First-principles data

Crystal & Case & Theory & Remark & O K-edge NEXAFS onset shift referenced to the same atom without the defect [eV] & E_centroid(with defect) − E_centroid(without defect) for the same atom's O K-edge absorption [eV] \\
\hline
amorphous In-Ga-O with In:Ga = 2:1 & O atom (of a hydroxyl; neighbours Ga at 2.04 Å (which has 6 O), In at 2.32 Å (5 O), In at 2.39 Å (6 O); H at 0.971 Å; 0.97 Å from the defect) at interstitial H (charge +1; as a hydroxyl; nearest metals Ga at 2.4 Å, In at 2.6 Å, Ga at 2.9 Å, In at 2.9 Å and In at 3.1 Å) & r²SCAN with half a core hole & such values missed their lab check; a learned potential made the glass & 2.36 & 1.21 \\
a-In–Ga–Zn–O with cation ratio In:Ga:Zn = 1:2:1 & O atom (neighbours Ga at 1.82 Å (which has 4 O), Ga at 1.87 Å (4 O), In at 2.27 Å (6 O); 2.66 Å from the defect) at an O vacancy (charge +2; the missing O was bonded to 2 Ga and 1 Zn; nearest metals Ga at 2.5 Å, Zn at 2.7 Å, Ga at 2.7 Å, Ga at 2.9 Å and Ga at 3.1 Å) & r²SCAN with a full core hole & such values missed their lab check; a learned potential made the glass & -0.28 & -0.22 \\
amorphous In-Zn-O with In:Zn = 1:2 & O atom (neighbours Zn at 1.93 Å (which has 4 O), Zn at 1.96 Å (4 O), In at 2.16 Å (6 O), Zn at 2.28 Å (5 O); 3.98 Å from the defect) at an O vacancy (charge 0; the missing O was bonded to 1 In and 3 Zn; nearest metals Zn at 1.5 Å, Zn at 1.7 Å, Zn at 1.8 Å, In at 2.8 Å and In at 2.9 Å) & r²SCAN with a full core hole & such values missed their lab check; a learned potential made the glass & -0.18 & 0.17 \\
amorphous Ga-Zn-O with Ga:Zn = 1:2 & O atom (neighbours Zn at 1.95 Å (which has 4 O), Zn at 1.95 Å (4 O), Zn at 1.99 Å (3 O), Zn at 2.06 Å (4 O); 2.98 Å from the defect) at an O vacancy (charge 0; the missing O was bonded to 1 Ga and 2 Zn; nearest metals Zn at 1.3 Å, Ga at 1.6 Å, Zn at 1.7 Å, Zn at 3.4 Å and Ga at 3.5 Å) & r²SCAN with a full core hole & such values missed their lab check; a learned potential made the glass & -0.45 & 0.20 \\
amorphous In-Ga-Zn oxide (In:Ga:Zn = 1:4:1) & O atom (of a hydroxyl; neighbours Ga at 1.93 Å (which has 4 O), In at 2.21 Å (5 O); H at 0.974 Å; 0.97 Å from the defect) at interstitial H (charge +1; as a hydroxyl; nearest metals Ga at 2.4 Å, Ga at 2.6 Å, In at 2.6 Å, Zn at 2.8 Å and In at 3.3 Å) & LAK with a full core hole on r²SCAN geometries & such values missed their lab check; a learned potential made the glass; includes a lasting rearrangement of the glass & 1.98 & 0.88 \\
amorphous In-Zn-O with In:Zn = 1:3 & O atom (of a hydroxyl; neighbours Zn at 2.04 Å (which has 4 O), Zn at 2.05 Å (4 O), In at 2.21 Å (6 O); H at 1.005 Å; 1.01 Å from the defect) at interstitial H (charge +1; as a hydroxyl; nearest metals Zn at 2.3 Å, Zn at 2.4 Å, In at 2.7 Å, Zn at 2.9 Å and Zn at 3.2 Å) & LAK with a full core hole on r²SCAN geometries & such values missed their lab check; a learned potential made the glass; includes a lasting rearrangement of the glass & 1.72 & 1.32 \\
amorphous In-Ga-Zn oxide (In:Ga:Zn = 1:1:2) & O atom (of a hydroxyl; neighbours Ga at 1.85 Å (which has 4 O), In at 2.16 Å (5 O); H at 0.990 Å; 0.99 Å from the defect) at interstitial H (charge +1; as a hydroxyl; nearest metals Ga at 2.4 Å, Ga at 2.6 Å, In at 2.8 Å, Zn at 3.1 Å and In at 3.3 Å) & r²SCAN with a full core hole & such values missed their lab check; a learned potential made the glass & 2.30 & 0.77 \\
amorphous InGaZnO4 of low density (4.75 g/cm³) & O atom (neighbours Ga at 1.96 Å (which has 4 O), In at 2.19 Å (5 O), In at 2.21 Å (5 O), In at 2.25 Å (5 O); 2.71 Å from the defect) at an O vacancy (charge +2; the missing O was bonded to 2 In, 1 Ga and 1 Zn; nearest metals Ga at 2.1 Å, In at 2.2 Å, In at 2.7 Å, Zn at 2.9 Å and Ga at 3.1 Å) & r²SCAN with a full core hole & such values missed their lab check; a learned potential made the glass; includes a lasting rearrangement of the glass & 0.15 & 0.04 \\